Calculated properties

r²SCAN, from the Fermi surface run on Tb2TiAl9 (space group P4/mmm) finished: mean intraband plasma frequency = 4.89 eV
r²SCAN+rVV10 run on HgV2O6 (space group Pbcn) finished: ΔE_f = -2.08 eV atom⁻¹